With ωB97M-V//r2SCAN+rVV10, we obtain for SnCl4 adsorbed on SiOCH, modeled as methylated amorphous SiO₂ with 2.8 Si-CH₃ and 1.4 OH per nm² (simulation cell cross-section 1.45 nm²) (remark: not checked against measurements; one patch of a glass that a learned potential made; the slab may have a lower form) an adsorption energy for molecular (undissociated) adsorption, negative if favourable of -0.61 eV.
Calculations on Mn_4 on clean monoclinic HfO₂(1̄11) (unreacted with the surface) with DFT-PBEsol (remark: the same calculation in r2SCAN+rVV10 missed its lab check; the program warned about an electronic state; its magnetic state differs between methods) yield an energy of the heaped or upright form less the flat-lying form of -0.06 eV.
With r2SCAN+rVV10//rev-vdW-DF2, we obtain for HF adspecies on the Al termination of CuAl₂(001) (theta phase) (remark: the same calculation in rev-vdW-DF2 missed its lab check on binding energies; some starts fell apart, so it may be short-lived) a ΔG_ads (harmonic approximation, 200 °C, 10 Pa) of 0.69 eV, a ΔG_ads (harmonic approximation, 300 °C, 10 Pa) of 0.89 eV and a ΔG_ads (harmonic approximation, 400 °C, 10 Pa) of 1.09 eV.
With ωB97M-V//ωB97X-D3(BJ), we obtain for gaseous SnF3(SMe2) (name: (dimethyl sulfide)trifluorotin) (remark: not checked against measurements) an adiabatic ionisation potential (AIP) of 7.41 eV.